Calculated properties

non-crystalline In–Ga–Zn oxide with [In]:[Ga]:[Zn] = 2:3:1, O atom (neighbours Zn at 1.96 Å (which has 4 O), In at 2.11 Å (5 O), In at 2.23 Å (6 O), In at 2.46 Å (5 O); 2.14 Å from the defect) at an O vacancy (charge +2; the missing O was bonded to 2 In and 1 Ga; nearest metals In at 1.7 Å, Ga at 2.1 Å, In at 2.5 Å, Ga at 2.8 Å and Zn at 3.0 Å), 1 eV broadening, energy scale calibrated to ZnO's measured peak; r2SCAN with half a core hole (remark: not checked against measurements; a learned potential made the glass; includes a lasting rearrangement of the glass); X-ray absorption cross-section σ at O K-edge peak 1 of 2 1.21 Mb; σ_peak (O K-edge, 2nd of 2 peaks) 0.97 Mb
amorphous InGaZnO4 of low density (4.75 g/cm³), O atom (neighbours Zn at 1.86 Å (which has 3 O), Ga at 1.93 Å (4 O), Ga at 1.98 Å (5 O); 3.73 Å from the defect) at an O vacancy (charge +2; the missing O was bonded to 2 In and 1 Zn; nearest metals In at 2.5 Å, Zn at 2.6 Å, In at 2.7 Å, Ga at 3.3 Å and Ga at 3.6 Å), 1 eV broadening, energy scale calibrated to ZnO's measured peak; LAK with a full core hole on r2SCAN geometries (remark: not checked against measurements; a learned potential made the glass; the structure isn't a minimum in HSE06; includes a lasting rearrangement of the glass); X-ray absorption cross-section σ at O K-edge peak 1 of 2 1.49 Mb; σ_peak (O K-edge, 2nd of 2 peaks) 0.48 Mb
amorphous In-Ga-Zn oxide (In:Ga:Zn = 2:1:1), O atom (neighbours Zn at 1.95 Å (which has 4 O), Zn at 1.97 Å (4 O), In at 2.13 Å (6 O), In at 2.21 Å (6 O)), defect-free, quenched sample 5, 1 eV broadening, energy scale calibrated to ZnO's measured peak; r2SCAN with half a core hole (remark: not checked against measurements; a learned potential made the glass); X-ray absorption cross-section σ at O K-edge peak 1 of 3 1.04 Mb; σ_peak (O K-edge, 2nd of 3 peaks) 1.15 Mb; oxygen K-edge X-ray absorption cross section at peak 3 of 3 0.35 Mb
amorphous In-Ga oxide (In:Ga = 1:5), O atom (neighbours Ga at 1.91 Å (which has 5 O), In at 2.12 Å (6 O), In at 2.13 Å (5 O); 2.78 Å from the defect) at an O vacancy (charge 0; the missing O was bonded to 1 In and 2 Ga; nearest metals In at 1.5 Å, Ga at 1.8 Å, Ga at 2.5 Å, Ga at 3.4 Å and Ga at 3.7 Å), 1 eV broadening, energy scale calibrated to ZnO's measured peak; r2SCAN with half a core hole (remark: not checked against measurements; a learned potential made the glass); X-ray absorption cross-section σ at O K-edge peak 1 of 4 1.18 Mb; σ_peak (O K-edge, 2nd of 4 peaks) 0.91 Mb; oxygen K-edge X-ray absorption cross section at peak 3 of 4 0.77 Mb; O K-edge NEXAFS peak height (absolute cross section, 4th of 4 peaks) 0.70 Mb
amorphous oxide of Ga and Zn in the atomic ratio 2:1, O atom (neighbours Ga at 1.81 Å (which has 4 O), Ga at 1.87 Å (4 O), Ga at 1.92 Å (5 O)), defect-free, quenched sample 7, 1 eV broadening, energy scale calibrated to ZnO's measured peak; r2SCAN with half a core hole (remark: not checked against measurements; a learned potential made the glass); X-ray absorption cross-section σ at O K-edge peak 1 of 4 1.05 Mb; σ_peak (O K-edge, 2nd of 4 peaks) 1.05 Mb; oxygen K-edge X-ray absorption cross section at peak 3 of 4 0.76 Mb; O K-edge NEXAFS peak height (absolute cross section, 4th of 4 peaks) 0.76 Mb
amorphous oxide of In and Ga in the atomic ratio 2:1, O atom (neighbours Ga at 1.97 Å (which has 5 O), In at 2.17 Å (6 O), Ga at 2.18 Å (5 O), In at 2.19 Å (7 O)), defect-free, quenched sample 5, 1 eV broadening, energy scale calibrated to ZnO's measured peak; LAK with a full core hole on r2SCAN geometries (remark: not checked against measurements; a learned potential made the glass); X-ray absorption cross-section σ at O K-edge peak 1 of 3 1.06 Mb; σ_peak (O K-edge, 2nd of 3 peaks) 0.69 Mb; oxygen K-edge X-ray absorption cross section at peak 3 of 3 0.59 Mb
non-crystalline In–Ga–Zn oxide with [In]:[Ga]:[Zn] = 3:2:1, O atom (neighbours Ga at 1.85 Å (which has 4 O), Ga at 1.88 Å (4 O), Zn at 1.96 Å (5 O), In at 2.52 Å (6 O)), defect-free, quenched sample 3, 1 eV broadening, energy scale calibrated to ZnO's measured peak; r2SCAN with a full core hole (remark: not checked against measurements; a learned potential made the glass); X-ray absorption cross-section σ at O K-edge peak 1 of 3 1.10 Mb; σ_peak (O K-edge, 2nd of 3 peaks) 1.00 Mb; oxygen K-edge X-ray absorption cross section at peak 3 of 3 0.83 Mb
non-crystalline In–Ga–Zn oxide with [In]:[Ga]:[Zn] = 1:3:2, O atom (neighbours Ga at 1.86 Å (which has 5 O), In at 2.03 Å (5 O), In at 2.20 Å (6 O)), defect-free, quenched sample 5, 1 eV broadening, energy scale calibrated to ZnO's measured peak; r2SCAN with a full core hole (remark: not checked against measurements; a learned potential made the glass); X-ray absorption cross-section σ at O K-edge peak 1 of 3 0.88 Mb; σ_peak (O K-edge, 2nd of 3 peaks) 0.87 Mb; oxygen K-edge X-ray absorption cross section at peak 3 of 3 0.58 Mb
amorphous Ga-Zn oxide (Ga:Zn = 5:1), O atom (neighbours Ga at 1.84 Å (which has 4 O), Zn at 2.04 Å (3 O), Zn at 2.06 Å (4 O), Zn at 2.10 Å (5 O); 2.65 Å from the defect) at an O vacancy (charge 0; the missing O was bonded to 1 Ga and 2 Zn; nearest metals Ga at 1.5 Å, Zn at 1.6 Å, Zn at 2.5 Å, Ga at 3.2 Å and Ga at 3.5 Å), 1 eV broadening, energy scale calibrated to ZnO's measured peak; r2SCAN with half a core hole (remark: not checked against measurements; a learned potential made the glass); X-ray absorption cross-section σ at O K-edge peak 1 of 4 1.18 Mb; σ_peak (O K-edge, 2nd of 4 peaks) 1.01 Mb; oxygen K-edge X-ray absorption cross section at peak 3 of 4 0.83 Mb; O K-edge NEXAFS peak height (absolute cross section, 4th of 4 peaks) 0.40 Mb
amorphous oxide of Ga and Zn in the atomic ratio 1:2, O atom (neighbours Zn at 1.93 Å (which has 4 O), Zn at 1.97 Å (4 O), Zn at 2.02 Å (4 O), Ga at 2.07 Å (5 O)), defect-free, quenched sample 7, 1 eV broadening, energy scale calibrated to ZnO's measured peak; LAK with a full core hole on r2SCAN geometries (remark: not checked against measurements; a learned potential made the glass); X-ray absorption cross-section σ at O K-edge peak 1 of 2 1.16 Mb; σ_peak (O K-edge, 2nd of 2 peaks) 0.61 Mb